Computed values

We ran r2SCAN on ordered Hf0.5Zr0.5S2 [P-4m2] and found that its E_f is -1.6 eV atom⁻¹.
When GaBAs2 [P-6m2] is calculated with PET-OMat-S (machine-learned potential) (remark: doubtful: it includes the strain energy of another functional's geometry), the E_f is 0.7 eV atom⁻¹.
When a 2D form of ZnSnO2 is calculated with PBE, the E_f is -1.1 eV atom⁻¹.
We ran SevenNet-0 (machine-learned potential) on Sc2SeTe2 [R-3m] (remark: doubtful: it includes the strain energy of another functional's geometry) and found that its E_f is -1.4 eV atom⁻¹.
When Au9In2Sn [P-3m1] is calculated with r2SCAN, the E_f is -0.1 eV atom⁻¹.
We ran PBE on Fe2AsBr [P-6m2] (remark: doubtful: it includes the strain energy of another functional's geometry) and found that its E_f is 0.1 eV atom⁻¹.
We ran PET-MAD-S 1.6+D3(BJ) (machine-learned potential) on YInN2 [P-3m1] and found that its E_f is -1.1 eV atom⁻¹.
We ran PBE on TiVSi2 [Pmmm] and found that its E_f is -0.4 eV atom⁻¹.
When ZnBi2SnO6 [R3] is calculated with PBEsol, the E_f is -1.4 eV atom⁻¹.
When CsTiSSe [Pmm2] is calculated with r2SCAN (remark: doubtful: it includes the strain energy of another functional's geometry), the E_f is -1.2 eV atom⁻¹.
When CoRh [Cmcm] is calculated with RPBE (remark: not the ground state), the E_f is 0.1 eV atom⁻¹.
When HfZr2TaSe8 [P2/m] is calculated with PBE+D3(BJ), the E_f is -1.2 eV atom⁻¹.
We ran PBE on In2Ga2SeTe3 [Fmm2] (remark: doubtful: it includes the strain energy of another functional's geometry) and found that its E_f is -0.3 eV atom⁻¹.
When NaLiBi2Hf4O12 [Pm] is calculated with PBEsol, the E_f is -2.8 eV atom⁻¹.
When NiMoP [P-62m] is calculated with PBEsol, the E_f is -0.3 eV atom⁻¹.
We ran PBE on ferroelectric orthorhombic hafnium oxide and found that its E_f is -3.5 eV atom⁻¹. In the lab, HfO2 (phase not stated) shows a formation enthalpy of -266 kcal/mol, or -3.84 eV/atom (298 K).
We ran PET-OMat-S (machine-learned potential) on Sc2InAl2N5 [R-3m] and found that its E_f is -1.1 eV atom⁻¹.
When Mg3SeTe2 [P3m1] is calculated with PET-MAD-S 1.6 (machine-learned potential), the E_f is -1.2 eV atom⁻¹.
We ran rev-vdW-DF2 on MnTiSe2Br2 [Pmm2] and found that its E_f is -1.0 eV atom⁻¹.
When In8P7As [Cm] is calculated with PET-MAD-S 1.6 (machine-learned potential), the E_f is -0.4 eV atom⁻¹.
When BaSrNb2O6 [Fm-3m] is calculated with WC (remark: doubtful: it includes the strain energy of another functional's geometry), the E_f is -3.1 eV atom⁻¹.
When Cr5Co10In4Bi [R-3m] is calculated with PBE, the E_f is 0.2 eV atom⁻¹.
We ran PET-MAD-S 1.6 (machine-learned potential) on In6GaP2As5 [R3m] and found that its E_f is -0.4 eV atom⁻¹.
We ran PBEsol on CsHgBr3 [Pm-3m] and found that its E_f is -1.1 eV atom⁻¹.
We ran revTPSS on Mg14ZnSn [Amm2] (remark: doubtful: it includes the strain energy of another functional's geometry) and found that its E_f is 0.0 eV atom⁻¹.
We ran PBEsol on Cd4AgGaO6 [P2/m] and found that its E_f is -1.0 eV atom⁻¹.
When Si3GeSn2 [Cm] is calculated with MACE-MPA-0 (machine-learned potential), the E_f is 0.1 eV atom⁻¹.
We ran revTPSS on Ca4As2Se [P-6m2] (remark: doubtful: it includes the strain energy of another functional's geometry) and found that its E_f is -1.1 eV atom⁻¹.
We ran SevenNet-0 (machine-learned potential) on W2Hf2S7Se [Pm] (remark: doubtful: it includes the strain energy of another functional's geometry) and found that its E_f is -1.0 eV atom⁻¹.
We ran MACE-MPA-0 (machine-learned potential) on Mg4SnSiO8 [P3m1] and found that its E_f is -2.6 eV atom⁻¹.
When ZrIn8 [I4/mmm] is calculated with PBE, the E_f is 0.0 eV atom⁻¹.
When K3Na3Li6As4 [Cm] is calculated with PET-OMat-S (machine-learned potential), the E_f is -0.5 eV atom⁻¹.